formula	space group	method	remark	heat of formation [eV atom⁻¹]
Ga5NP4	R3m	HSE	-	-0.36
CdHg2S3	Cc	LDA	doubtful: it includes the strain energy of another functional's geometry	-0.53